formula	symmetry	system	measured	method	remark	theoretical E_g [eV]
Cl2InK	R-3m, no. 166	-	-	DFT (LDA)	doubtful: it relaxed to a cell whose proportions differ from the given one's by over 8%	0.53
AuLuO2	P6_3/mmc, no. 194	in the ScAuO2 lattice	-	LDA (VWN)	-	2.05
BSb	P42/mnm	-	-	GW (G0W0@HSE06)	-	1.11
LiNaTe	P-62m, no. 189	-	-	DFT (LDA)	-	2.16
Ba2LaO6Zr	C2/m, no. 12	uniaxial ε_[010] = -2.4%, ε_⊥ = 0	-	hybrid DFT (HSE06)	-	0.00
Hg2Te3Zn	I2_12_12_1, no. 24	-	-	hybrid DFT (HSE06)	-	0.00
SiGe	P3m1	at 6 GPa	Si0.5Ge0.5 (alloy, amorphous): optical gap = 1.43 eV (film, hydrogenated a-Si,Ge:H, about 50 at.% Ge, magnetron sputtered, Tauc plot)	DFT (r2SCAN)	-	0.62
AlB2FeO6	R-3, no. 148	-	-	hybrid DFT (HSE06)	not the ground state	3.72